Simulation summary

formula & system & functional & remark & mean phonon-defect scattering rate (1.5 THz) [ns⁻¹] & mean phonon-defect scattering rate (2 THz) [ns⁻¹] & mean phonon-defect scattering rate (3 THz) [ns⁻¹] & mean phonon-defect scattering rate (4 THz) [ns⁻¹] & mean phonon-defect scattering rate (6 THz) [ns⁻¹] & mean phonon-defect scattering rate (8 THz) [ns⁻¹] \\
\hline
α-Ga2O3 & point defect As_O, charge -1, no free-carrier scattering, 1e20 defects/cm³ & r²SCAN + T-matrix and Boltzmann transport & this method missed its lab check on dopants that give free carriers; the defect's scattering is probably a little low & 20 & 200 & 200 & 150 & 150 & 190 \\